Q: What does LDA give for the (100) face of orthorhombic CGe$_2$Si (Pmn2$_1$, orthorhombic) (7.7 Å slab)?
A: The work function φ is 4.65 eV.